We ran PET-OMat-S (machine-learned potential) on Al2AsSb [P3m1] ((0001) in-plane biaxial strain of -1%) and found that its volume per atom is 26.4 A^3/atom.